First-principles data

Q: What does vdW-DF2 give for a neutral As-on-In antisite defect in In₃Ga₄As₇ (R3) (28-atom supercell, referenced to the pure elements) (remark: doubtful: it includes the strain energy of another functional's geometry)?
A: The defect formation energy is 1.36 eV.

Task: estimate the r2SCAN+rVV10 result for a neutral Na vacancy (site 1 of 2) in Na₂SrPbCl₆ (R3) (40-atom supercell, referenced to the pure elements) (remark: doubtful: it includes the strain energy of another functional's geometry).
Answer: defect formation energy 5.04 eV

Q: What does r2SCAN+rVV10 give for a neutral Zr-on-Cr antisite in ZrCrGe (P31m) (27-atom cell, from the pure elements)?
A: The defect formation energy is -0.12 eV.

Q: What does r2SCAN+rVV10 give for a neutral Ba vacancy in BaCa₂LaNi (P4/mmm) (30-atom supercell, referenced to the pure elements)?
A: The defect formation energy is 1.07 eV.

Task: estimate the DFT (r2SCAN) result for a neutral In vacancy (site 3 of 7) in In7PAs4Sb2 (R3m) (42-atom cell, from the pure elements).
Answer: defect formation energy 2.00 eV

Q: What does DFT (r2SCAN) give for a neutral Te vacancy in Sr₄SbTe₃ (Pm3̄m) (32-atom supercell, referenced to the pure elements)?
A: The defect formation energy is 1.97 eV.

Task: estimate the PET-OMAD-S (machine-learned potential) result for a neutral La-on-Ca antisite in CaLaRh2 (P4/mmm) (32-atom cell, from the pure elements).
Answer: defect formation energy -0.93 eV

Q: What does DFT (LDA) give for a neutral In-on-Al antisite defect (site 2 of 2) in In₂Ga₃Al₂Sb₇ (Imm2) (28-atom supercell, referenced to the pure elements) (remark: doubtful: it includes the strain energy of another functional's geometry)?
A: The defect formation energy is 0.07 eV.

Q: What does DFT (LDA) give for a neutral Ge vacancy (site 2 of 12) in ordered Ge₀.₇₅Si₀.₂₅ (Cm) (Si-rich limit, 64-atom supercell) (remark: doubtful: it includes the strain energy of another functional's geometry)?
A: The defect formation energy is 2.31 eV.

Task: estimate the MS0 result for neutral interstitial Si in Sr₂MgPd₄Si₃ (P4̄m2) (40-atom supercell, referenced to the pure elements) (remark: doubtful: it includes the strain energy of another functional's geometry).
Answer: defect formation energy 1.56 eV

Q: What does DFT (PBEsol) give for a neutral Fe-on-Si antisite defect in TiFeSi (Pnma) (24-atom supercell, referenced to the pure elements)?
A: The defect formation energy is 2.66 eV.

Q: What does hybrid DFT (HSE06) give for a neutral Si vacancy (next to 2 Cu and 1 Si) in Ba3Cu2Si4 (C2/m) (27-atom cell, from the pure elements) (remark: doubtful: it includes the strain energy of another functional's geometry)?
A: The defect formation energy is 1.35 eV.

Q: What does MACE-MPA-0 (machine-learned potential) give for a neutral Rh vacancy (site 1 of 2) in Ta₂Rh₃ (Fdd2) (Rh-rich limit, 30-atom supercell)?
A: The defect formation energy is 2.12 eV.

Q: What does DFT (LDA) give for a neutral In vacancy (site 4 of 7) in ordered In₀.₈₇₅Al₀.₁₂₅P₀.₈₇₅As₀.₁₂₅ (Pm) (32-atom supercell, referenced to the pure elements) (remark: doubtful: it includes the strain energy of another functional's geometry)?
A: The defect formation energy is 4.26 eV.

Task: estimate the DFT (LDA) result for neutral H at an interstitial site in Zn₃Sn₂O₇ (Cmc2₁) (48-atom supercell, referenced to the pure elements) (remark: doubtful: it includes the strain energy of another functional's geometry).
Answer: defect formation energy -0.24 eV

Task: estimate the MACE-MPA-0 (machine-learned potential) result for a neutral N vacancy (site 1 of 3) in SrCa₂WN₄ (Pmn2₁) (32-atom supercell, referenced to the pure elements).
Answer: defect formation energy 3.21 eV